DFT results

[DFT (r2SCAN)] Cr1 Li2 S4 Ti1 (#10): net magnetization = 0.50 μB per atom